TaWMoN3 (R3) | MACE-MPA-0 (machine-learned potential) | formation energy -0.53 eV atom⁻¹
PbGaBO4 (Pnma) | PBEsol+D3(BJ) (remark: doubtful: it includes the strain energy of another functional's geometry) | formation energy -1.97 eV atom⁻¹
WTi2Si3 (Amm2) | r²SCAN | formation energy -0.34 eV atom⁻¹
Ni2Cu2Al3 (I4mm) | r²SCAN+rVV10 (remark: doubtful: it includes the strain energy of another functional's geometry) | formation energy -0.42 eV atom⁻¹
VReFe4 (F-43m) | rMS-RPBEl (remark: doubtful) | formation energy 0.01 eV atom⁻¹
ScFe5 (P6/mmm) | r²SCAN | formation energy 0.00 eV atom⁻¹
PtNi2Si4 (R-3m) | vdW-DF-cx | formation energy -0.51 eV atom⁻¹
Ta6Bi2P (P-62m) | r²SCAN | formation energy 0.05 eV atom⁻¹
CuSnS3 (R-3) | LDA (remark: doubtful: it includes the strain energy of another functional's geometry) | formation energy -0.30 eV atom⁻¹
Zn4MnSe4Te (I-4) | TM (remark: doubtful: it includes the strain energy of another functional's geometry) | formation energy -0.50 eV atom⁻¹
Ti2Se3Te (P3m1) | LDA (remark: doubtful: it includes the strain energy of another functional's geometry) | formation energy -0.89 eV atom⁻¹
Zr4Ga3Al (Pmm2) | optB86b-vdW (remark: doubtful: it includes the strain energy of another functional's geometry) | formation energy -0.60 eV atom⁻¹
ZnAl2S2TeSe (P1) | HSE06 | formation energy -0.94 eV atom⁻¹
CrRuBr6 (C2/m) | vdW-DF2 (remark: doubtful: it includes the strain energy of another functional's geometry) | formation energy -0.69 eV atom⁻¹
Al2Ga2SSe5 (Cm) | rev-vdW-DF2 | formation energy -0.69 eV atom⁻¹
Mn2Mo2Cr3Ru (Pmmm) | MACE-MPA-0 (machine-learned potential) | formation energy 0.10 eV atom⁻¹
La2RhPdB2N2 (C2) | r²SCAN+D3(BJ)-ATM | formation energy -1.22 eV atom⁻¹
CaTiIrAl (P4_222) | PET-OMAD-S (machine-learned potential) | formation energy -0.30 eV atom⁻¹
PbAl2ZrO6 (R32) | LAK | formation energy -2.83 eV atom⁻¹
ZrTiSe4 (P2/m) | optPBE-vdW (remark: doubtful: it includes the strain energy of another functional's geometry) | formation energy -1.25 eV atom⁻¹
MnRu2PdCo2 (P4mm) | HSE06 (remark: not the ground state; doubtful: it includes the strain energy of another functional's geometry) | formation energy 0.11 eV atom⁻¹
NbCo2Si (Fm-3m) | PBEsol | formation energy -0.42 eV atom⁻¹
AgCd2GaS4 (Pmn2_1) | PET-MAD-S 1.6 (machine-learned potential) | formation energy -0.75 eV atom⁻¹
In4GaScP6 (Pmm2) | vdW-DF (remark: doubtful: it includes the strain energy of another functional's geometry) | formation energy -0.37 eV atom⁻¹